InGaAlAs3 (No. 44), (100) facet, 8.2 Å film; SCAN; electron affinity 4.02 eV